Simulation summary

Crystal & Space group & System & Method & Remark & Result \\
\hline
yttrium palladium sulfide Y$_{7}$Pd$_{2}$S$_{2}$ & Imm2 & - & DFT-r2SCAN & - & density of states within about 0.4 eV of the Fermi level 0.833 states/eV per atom \\
Y2Ir3Ga & R-3m & neutral Y-on-Ga antisite, 48-atom cell & DFT-r2SCAN & - & density of states within about 0.4 eV of the Fermi level 0.571 states/eV per atom \\
Co7Pt & Fm-3m & Pd substituting for Pt, 1 in 4 & DFT (LDA) & - & density of states within about 0.4 eV of the Fermi level 1.265 states/eV per atom; spin polarisation near the Fermi level -56.44 %; net spin moment of the cell 47.37 μB; largest spin moment on one atom 1.782 μB \\
MnFe2Si & Fm-3m & - & AM05 & - & density of states within about 0.4 eV of the Fermi level 0.852 states/eV per atom; largest spin moment on one atom 2.321 μB \\
A15 Nb$_{3}$Au & - & - & DFT-HSE06 & - & density of states within about 0.4 eV of the Fermi level 0.921 states/eV per atom \\
zirconium titanium platinum silicide Zr$_{2}$TiPtSi$_{4}$ & Pm & - & DFT-r2SCAN & - & density of states within about 0.4 eV of the Fermi level 0.473 states/eV per atom \\
BaMnPF & P4/nmm & - & DFT-PBEsol & - & density of states within about 0.4 eV of the Fermi level 0.590 states/eV per atom; spin polarisation near the Fermi level -60.31 %; largest spin moment on one atom 1.247 μB \\
VAu & P4/nmm & neutral O interstitial, 32-atom cell & DFT-r2SCAN & - & density of states within about 0.4 eV of the Fermi level 0.937 states/eV per atom \\
Ti$_{2}$C (dititanium carbide) & P$\bar{3}$m1 & neutral V$_{\mathrm{C}}$ defect, supercell size: 27 atoms & rMS-RPBEl & - & density of states within about 0.4 eV of the Fermi level 0.876 states/eV per atom \\
Zr$_{3}$NbC$_{2}$N$_{2}$ & R$\bar{3}$m & neutral Zr$_{\mathrm{Nb}}$ defect, supercell size: 32 atoms & optB86b-vdW & - & density of states within about 0.4 eV of the Fermi level 0.313 states/eV per atom \\
LiIrGa2 & Fm-3m & neutral Ga-on-Ir antisite, 32-atom cell & DFT-r2SCAN & - & density of states within about 0.4 eV of the Fermi level 0.320 states/eV per atom \\
α-yttrium dicarbide & - & P$_{\mathrm{C}}$ defect, 1 out of 16 & DFT-HSE06 & - & density of states within about 0.4 eV of the Fermi level 0.209 states/eV per atom \\
zirconium rhodium antimonide ZrRh$_{8}$Sb$_{2}$ & Immm & neutral Zr$_{\mathrm{i}}$ defect, supercell size: 33 atoms & DFT-HSE06 & doubtful: the average over energy may be far from the value at the Fermi level itself, and can even change the other way & density of states within about 0.4 eV of the Fermi level 0.534 states/eV per atom \\
rhenium arsenide Re$_{3}$As$_{7}$ & Im$\bar{3}$m & - & OFR2 & - & density of states within about 0.4 eV of the Fermi level 0.478 states/eV per atom \\
L12 Fe3Ga & Pm-3m & Mo substituting for Ga, 1 in 8 & DFT-r2SCAN & doubtful & density of states within about 0.4 eV of the Fermi level 0.579 states/eV per atom; spin polarisation near the Fermi level -35.20 %; net spin moment of the cell 56.08 μB; largest spin moment on one atom 2.569 μB \\
Ca-In-Sn compound Ca$_{3}$In$_{12}$Sn & P4/mmm & Cd$_{\mathrm{In}}$ defect (site 1 of 5), 1 out of 24 & DFT-r2SCAN & - & density of states within about 0.4 eV of the Fermi level 0.445 states/eV per atom \\
PtPd6Au & P4/mmm & neutral Pd vacancy (next to 4 Au and 8 Pd), 32-atom cell & r2SCAN+SOC & - & density of states within about 0.4 eV of the Fermi level 1.387 states/eV per atom \\
Hf5C4N & C2/m & Ti substituting for Hf (site 1 of 3), 1 in 15 & DFT-PBEsol & - & density of states within about 0.4 eV of the Fermi level 0.172 states/eV per atom \\
Y2Ir4RhB4 & Fmmm & - & DFT-PBEsol & - & density of states within about 0.4 eV of the Fermi level 0.275 states/eV per atom \\
WRhPt14 & P4/mmm & neutral Rh-on-Pt antisite (site 5 of 5), 32-atom cell & DFT-PBEsol & - & density of states within about 0.4 eV of the Fermi level 1.217 states/eV per atom \\
Sc-Cu compound ScCu$_{5}$ & P6/mmm & - & DFT-PBEsol & - & density of states within about 0.4 eV of the Fermi level 0.583 states/eV per atom; shear modulus (Hill average) 54.22 GPa; Young's modulus (Hill average) 143.7 GPa; elastic constant C11 204.6 GPa; elastic constant C12 99.95 GPa; elastic constant C13 95.28 GPa \\
silver copper selenide AgCu$_{8}$Se$_{6}$ & R$\bar{3}$ & S$_{\mathrm{Se}}$ defect, 1 out of 12 & DFT-PBEsol & - & density of states within about 0.4 eV of the Fermi level 0.503 states/eV per atom \\
TaMo$_{3}$S$_{7}$Se & P3m1 & neutral V$_{\mathrm{Se}}$ defect, supercell size: 48 atoms & HSE06+D3(BJ) & - & density of states within about 0.4 eV of the Fermi level 0.179 states/eV per atom \\
Y$_{5}$SbSe$_{4}$ & C2/m & Br$_{\mathrm{Se}}$ defect (site 2 of 2), 1 out of 20 & DFT-PBEsol & - & density of states within about 0.4 eV of the Fermi level 0.482 states/eV per atom \\
Mg2ZnGa9 & P4/mmm & neutral Mg interstitial, 24-atom cell & DFT-HSE06 & - & density of states within about 0.4 eV of the Fermi level 0.267 states/eV per atom \\
Mn-Fe-Pd-Ni compound MnFe$_{2}$Pd$_{3}$Ni$_{3}$ & R32 & - & DFT-HSE06 & - & density of states within about 0.4 eV of the Fermi level 0.342 states/eV per atom; spin polarisation near the Fermi level -39.88 %; largest spin moment on one atom 4.221 μB; energy of mixing from FePdNi and MnPdNi in the P-6m2 structure -33.96 meV/atom \\
hafnium tantalum gallium silicide Hf$_{2}$Ta$_{2}$GaSi & C2 & - & HISS & - & density of states within about 0.4 eV of the Fermi level 0.369 states/eV per atom \\
strontium chromium nickel phosphide SrCrNiP$_{2}$ & I$\bar{4}$m2 & Co$_{\mathrm{Cr}}$ defect, 1 out of 5 & v2-sregTM & - & density of states within about 0.4 eV of the Fermi level 0.569 states/eV per atom \\
hafnium tantalum germanide HfTaGe & I4/mmm & Zn$_{\mathrm{Ge}}$ defect, 1 out of 10 & DFT-PBEsol & - & density of states within about 0.4 eV of the Fermi level 0.550 states/eV per atom \\
Zr4AsSe3S2 & C2/m & - & DFT-PBEsol & - & density of states within about 0.4 eV of the Fermi level 0.386 states/eV per atom; energy of mixing from Zr4AsSe5 and Zr4AsS5 in the C2/m structure -3.682 meV/atom \\
barium copper gallium sulfide BaCu$_{2}$GaS$_{4}$ & I$\bar{4}$2m & neutral Ga$_{\mathrm{S}}$ defect, supercell size: 32 atoms & r2SCAN+SOC & - & density of states within about 0.4 eV of the Fermi level 0.299 states/eV per atom \\
zinc nickel selenide ZnNi$_{2}$Se$_{4}$ & I4$_{1}$/amd & neutral Zn$_{\mathrm{i}}$ defect, supercell size: 28 atoms & DFT-r2SCAN & doubtful: a label or description may not fit the structure that was computed & density of states within about 0.4 eV of the Fermi level 0.601 states/eV per atom \\